Calculated properties

| compound | space group | functional | G [GPa] | Young's modulus (Y) [GPa] |
|---|---|---|---|---|
| CsTa12Ge3C6Cl6 | P-62m | r2SCAN | 29 | 77 |
| BaCu2SiTe4 | P3121 | r2SCAN | 22 | 57 |
| CsZr6Se8 | P-3 | r2SCAN | 37 | 95 |
| Ta3Ru | P4/nmm | r2SCAN | 94 | 251 |
| MnNi2Pt3 | P4/mmm | r2SCAN | 93 | 244 |
| RbLiCeO3 | Cmcm | r2SCAN | 33 | 83 |
| AlSiCN | Pmm2 | r2SCAN | 162 | 390 |
| Ac2SiO4Te | Pbcm | r2SCAN+rVV10 | 47 | 122 |
| TiV2O7 | C2/c | r2SCAN+U+rVV10 | 85 | 217 |
| TlGa3O6 | Pna21 | r2SCAN | 49 | 134 |
| BaPd | Cmcm | r2SCAN | 15 | 38 |
| Lu2MgHfN4 | I4/mmm | r2SCAN | 151 | 360 |
| MgCd2Te3 | Cc | r2SCAN+rVV10 | 13 | 36 |
| Li2In | P-3m1 | r2SCAN | 26 | 61 |
| RuC2O2I2 | P-1 | r2SCAN+rVV10 | 6.5 | 16.6 |
| W3TeSe5 | Cm | r2SCAN+rVV10 | 33 | 81 |